First-principles data

ωB97M-V//ωB97X-D3(BJ) predicts that the gas-phase dissociation EtCp → C7H8 (SMILES CCC1=CC=C[C]1) + H (parent molecule: ethylcyclopentadienyl radical) (remark: not checked against measurements) has a bond dissociation energy at 0 K of 4.90 eV.
ωB97M-V/C-PCM//B3LYP-D4 predicts that H3PO4-promoted Si–N hydrolysis of the silicon nitride model cluster Si(NH2)F2-N(SiH3)2 in water (3 further explicit waters, etchant at 1 mol/L, associative path) (remark: this method missed its lab check; in ωB97M-V/SMD it lies below a neighboring minimum, so is no barrier from that side) has a G(TS1) − G(separated reactants) for Si–O formation at 25 °C of 36.5 kJ/mol and a ΔG(separated reactants → TS2) at 25 °C (H transfer) of 11.7 kJ/mol.
HSE06 on r²SCAN geometries predicts that an O atom (bonded to 1 Ga and 2 Zn; 3.05 Å from the defect) at an O vacancy (charge +2; the missing O was bonded to 1 Ga and 2 Zn; nearest metals Zn at 1.9 Å, Ga at 2.4 Å, Zn at 2.5 Å, Ga at 2.8 Å and Zn at 3.6 Å) in amorphous mixed oxide of indium, gallium and zinc in the atomic proportions 1:3:6 (remark: such values missed their lab check; a learned potential made the glass) has a C_Q(¹⁷O) of -6.07 MHz.
r²SCAN+rVV10//rev-vdW-DF2 predicts that SiF3N(CH3)2 surface species on a CoSi2(111) slab with silicon termination (remark: the same calculation in rev-vdW-DF2 missed its lab check on binding energies) has a ΔG_ads (harmonic approximation, 200 °C, 10 Pa) of 0.71 eV, a ΔG_ads (harmonic approximation, 300 °C, 10 Pa) of 0.97 eV and a ΔG_ads (harmonic approximation, 400 °C, 10 Pa) of 1.23 eV.
r²SCAN+rVV10//rev-vdW-DF2 predicts that WCl5 adsorbed on (112)-oriented, Si-terminated tetragonal WSi2 after predeposition of 14.5 Si atoms per nm² (1.24 nm² cell) (remark: the same calculation in rev-vdW-DF2 missed its lab check on clean surfaces; the search may have missed a lower arrangement of the layer) has an E_ad (negative = bound) of -3.24 eV and an adsorption energy penalty vs. the clean surface (positive = weaker binding) of -0.04 eV.
HSE06 on r²SCAN+rVV10 geometries gives brookite TiO2 with 2 Ga for Ti and 1 O vacancy in 8 formula units (lowest arrangement found, stress-free, space group P1) (remark: not checked against measurements; the brookite cell's phonons weren't tested) a calculated VBM–CBM gap of 4.23 eV.
DFT-HSE06 gives a Re-for-Ga substitution in rhombohedral indium gallium zinc oxide (space group R3m, #160) (remark: spin-orbit coupling matters here, and is left out; less sure for a partly filled d or f shell; the host's gap may be too narrow) a (4+/3+) charge transition level above the VBM of 0.55 eV, a (4+/3+) charge transition level below the CBM of 2.49 eV, a (3+/2+) charge transition level above the VBM of 1.07 eV, a (3+/2+) charge transition level below the CBM of 1.97 eV, a (2+/1+) charge transition level above the VBM of 2.36 eV and a (2+/1+) charge transition level below the CBM of 0.68 eV.
RPBE + a wind-force scattering model predicts that the jump of one host Ti atom into a neighboring Ti vacancy in Al2Ti (space group Cmmm) (3.78 Å jump with fractional vector 0, -0.31, 0, with the a axis shorter than b) (remark: the same calculation in r2SCAN missed its lab check; may depend on the cell's size; another atom leaves its site on the way; the calculated sign isn't robust; its sign is often wrong in transition metals) has an electron-wind parameter K = ρZ_wind for I ∥ jump vector, counted negative when the wind drives the atom along the electron flow of 15 μΩ-cm.
LC-ωPBE-D3(BJ)/SMD//B3LYP-D4 with no outer waters predicts that the aqueous conversion of [MoF(OH)5]²⁻ (octahedral, triplet) to [MoOF(OH)3]²⁻ (trigonal bipyramidal, singlet) (balanced by liquid water) (remark: not checked against measurements) has a standard Gibbs free energy change at 25 °C of 35.2 kJ/mol.
DFT-r2SCAN predicts that Pd on a lattice site in cubic diamond (carbon) (charge +1, 1 unpaired electron) (remark: rough, as its spin state depends on the k-points) has a smallest eigenvalue of the on-site force-constant matrix of Pd of 36.8 eV/Å², an on-site force constant of Pd along the intermediate principal axis of 36.8 eV/Å² and a largest eigenvalue of the on-site force-constant matrix of Pd of 45.3 eV/Å².
PBEsol ΔSCF on r²SCAN+rVV10 geometries predicts that a Mg atom (bonded to 4 C, and to 3 Ir of the surface) of intact adsorbed MgCp2 on bare Ir(111) (coverage 0.98 per nm²) (remark: not checked against measurements; partly dissociated, with a bond stretched by over 18%) has a core-level Mg 2p3/2 binding-energy shift (relative to Mg bonded to 10 C in gaseous MgCp2, after adding the adsorbate-free surface's work function) of -0.63 eV.
DFT-PBEsol gives the band of the Ge-Si stretch of SiH bonded to two Cl and Ge (mixed with the skeletal bend at SiH bonded to two Cl and Ge; one mode per cell) at the reacting site after the step SiH2Cl2(g) → SiHCl2* + H* (at neighbouring atoms of two dimers in one row (bare Ge and bare Ge)) on pristine Si(001)(2×1) (2.4 nm² cell) (remark: not checked against measurements; the product may have lower forms; rough, from few k-points) an IR intensity per cell summed over both in-plane directions of 5.0 km/mol.
r²SCAN+rVV10 gives a surface O atom (bonded to Si, and to Mo of the adsorbate; 0.3 Å below the adsorbate-free surface's top heavy atom) beside the adsorbed product of the step O-MoCl2(OH)2* + H2O → O-MoCl(OH)3* + HCl (earlier: MoCl5 binds at O-H and loses Cl as HCl, then H2O replaces the grafted group's Cl with OH, releasing HCl (twice)) on α-cristobalite SiO2(101) with 4.9 single silanols per nm² (coverage 0.61 per nm²) (remark: the product may have lower forms) an interatomic distance between bonded O and Si atoms of 1.60 Å and an interatomic distance of the O-Mo bond (substrate to adsorbate) of 1.96 Å.
DFT (LDA) gives cubic zinc-blende Al0.67Sc0.33N with Hf substituted on 6.25% of the cation sites and 2.08% of the cation sites left vacant for charge compensation (stress-free, one quasi-random Al28Sc16Hf3N48 cell) (remark: not checked against measurements) an E − E_wz of 146.5 meV per formula unit.
r²SCAN+rVV10 gives a C atom (in C5H9O2; bonded to 4 C) of reacted tBuCOOH (split into C5H9O2 (on Hf) and H (on O)) on a-HfO2 functionalized with OH at 6.7 groups/nm² (coverage 0.84 per nm²) (remark: one small patch, and a learned potential made the glass; other products may be lower) a shortest C–C bond of 1.52 Å, a largest bonded C–C distance of 1.54 Å and a height along the surface normal, measured from the adsorbate-free slab's topmost heavy atom of 0.6 Å.
LAK on r²SCAN geometries gives the F-43m InAs host with tin incorporated at 1.56% of the indium lattice positions (2.8×10²⁰ cm⁻³) (periodic array of neutral dopants, at the undoped r2SCAN+rVV10 lattice, no spin-orbit coupling) (remark: not checked against measurements) a root-mean-square matrix element for electron scattering by dopants, multiplied by the cell volume, at wavevector transfer 0.45 Å⁻¹ and 1.25 eV from the band edge of 180 eV Å³.
optB86b-vdW gives 4L WS2 (AbA-CaC-BcB-CbC) (sites lettered from the bottom, anions in capitals) (remark: not checked against measurements) an interlayer gap d between layers 1 and 2 from the bottom, measured between facing atomic planes of 3.066 Å, an interlayer gap d between layers 2 and 3 from the bottom, measured between facing atomic planes of 3.064 Å and an interlayer gap d between layers 3 and 4 from the bottom, measured between facing atomic planes of 3.074 Å.
transition-state theory on ωB97M-V//r²SCAN+rVV10 predicts that the reaction O-H* + MoO2Br2 → O-MoO2Br* + HBr on amorphous WO3, OH coverage 4.1 nm⁻² (native WOx model) (1.46 nm² cell, gas at 10 Pa) (remark: r2SCAN+rVV10 missed its lab check on sticking probabilities; one patch of a glass that a learned potential made) has a common logarithm of the net per-site reaction rate in s⁻¹ at 150 °C, competition from other reactions ignored of -1.2, a common logarithm of the net per-site reaction rate in s⁻¹ at 250 °C, competition from other reactions ignored of -1.2, a common logarithm of the net per-site reaction rate in s⁻¹ at 350 °C, competition from other reactions ignored of -1.2 and a common logarithm of the net per-site reaction rate in s⁻¹ at 450 °C, competition from other reactions ignored of -1.2.
r²SCAN+rVV10//rev-vdW-DF2 gives the reaction CH3NH2* → CH3NH* + H* on Hf/N-terminated HfN(100) (remark: the same calculation in rev-vdW-DF2 missed its lab check; the program warned about an electronic state; the barrier may be too low, as DFT didn't follow the whole path) an activation energy from the adsorbed reactant of 1.06 eV and an apparent activation barrier, referenced to the gas-phase reactant of -0.29 eV.
DFT-r2SCAN gives hexagonal Sn3Zr5Si (space group P63/mcm, #193) (r2SCAN structure) an average carrier speed at the Fermi level of 3.84 ×10⁵ m/s.
HSE06-D3(BJ)//r²SCAN+rVV10 gives a full inhibitor layer of pyridine (bound by pyridine → pyridine*) on hydroxylated m-ZrO2(-111) with 4.5 bridging OH/nm² (1.33 nm² cell, 3.8 molecules per nm²) (remark: r2SCAN+rVV10 missed its lab check on layers' densities and losses; this layer may not form) an average ΔE of reaction per molecule of -1.28 eV and a reaction energy for re-adsorption of the most weakly bound molecule of -1.07 eV.
DFT-r2SCAN gives Cr on Al's site at the antiphase boundary on (110) in cubic ruthenium aluminide (space group Pm-3m, #221) (with a shift of 1/2[1-11], after sliding sideways from the ideal structure) a distance between chromium and its closest atom, for Cr on the site nearest the fault plane of 2.522 Å, a nearest-neighbor distance of Cr far from the fault of 2.546 Å and a relaxation volume far from the fault of -1.4 Å3.
DFT-HSE06 gives LiSr2Ge3 (space group Fddd) (r2SCAN structure, axes a < b < c) (remark: its Fermi surface is small, so slight doping could change this greatly) an average carrier speed at the Fermi level of 2.75 ×10⁵ m/s.
rev-vdW-DF2//r²SCAN+rVV10 gives the reaction HCl(g) → HCl(surface, split or whole) on hydroxylated β-Ga2O3(010) surface (initially 5.8 terminal OH nm⁻² and 5.8 bridging OH nm⁻²) at an adsorbed HCl coverage of 0.7 nm⁻² (1.37 nm² cell) (remark: not checked against measurements) a mean ΔE_rxn from zero up to this coverage of -1.38 eV.